DFT results

formula & system & method & remark & shortest intracluster Al–Al distance [Å] & shortest bond length to surface Si [Å] & μ_spin(cluster), Hirshfeld [μB] & E_adh, frozen free-cluster reference (positive = bound) [eV] \\
\hline
Al_5 on clean C54 TiSi₂(001) & lowest-energy non-flat-lying structure & r²SCAN+rVV10 & the thin slab distorts; the surface is metastable, as it has a lower form & 2.54 & 2.40 & 0.0 & 9.55 \\